DFT results

Task: estimate the r2SCAN meta-GGA result for a defect pair of N at an interstitial site and a Mo vacancy defect in Al$_{8}$Mo$_{3}$ intermetallic (No. 12) (Mo vacancy at Wyckoff 2a, monoclinic cell with β = 101°) (remark: not checked against measurements).
Answer: formation energy relative to that of N's most stable site (extreme Al-rich limit, where a native defect costs no energy) 0.23 eV, formation energy relative to that of N's most stable site (extreme Mo-rich limit, where a native defect costs no energy) 2.70 eV and formation energy relative to that of N's most stable site (chemical potentials midway between their two extremes) 1.32 eV

Q: What does r2SCAN meta-GGA give for a defect pair of N at an interstitial site and an Al vacancy defect in Al$_{6}$Re intermetallic (No. 63) (vacancy on the 8e Al site, in a hole beside the vacant site) (remark: not checked against measurements)?
A: The formation energy relative to that of N's most stable site (extreme Al-rich limit, where a native defect costs no energy) is 2.35 eV, the formation energy relative to that of N's most stable site (extreme Re-rich limit, where a native defect costs no energy) is 1.84 eV and the formation energy relative to that of N's most stable site (chemical potentials midway between their two extremes) is 2.07 eV.